Simulation summary

r²SCAN+U predicts that orthorhombic manganese palladium fluoride (MnPdF₄) (Cmmm, no. 65) has a calculated bandgap of 1.16 eV. DFT-r2SCAN gives LiMn2CuAs2 (P4/nmm) a calculated bandgap of 0.00 eV.